compound & case & theory & remark & result \\
\hline
gas-phase dissociative electron attachment e⁻ + ZnMeBr → ZnMe + Br⁻ & - & PBE0-D3(BJ)//ωB97X-D3(BJ) & not checked against measurements & thermodynamic threshold energy at 0 K 0.82 eV \\
H-covered 4H-SiC(0001) with bilayer steps, apart from the reacting sites & reaction C3H8(g) → CH(CH3)2* + H* (dissociative adsorption; CH(CH3)2 goes to the Si atom and H to the C atom) at an atom of a step's edge and the lower terrace's nearest (bare C and bare Si), 2.62 nm² cell & rev-vdW-DF2//r2SCAN+rVV10 & r2SCAN+rVV10 missed its lab check on barriers & activation barrier relative to the adsorbed state 0.52 eV; saddle-point energy relative to the separated reactants 0.19 eV; barrier for the reverse reaction 2.47 eV; energetic span δE, max(E$_{j}$ − E$_{i}$) with state j after state i 0.52 eV \\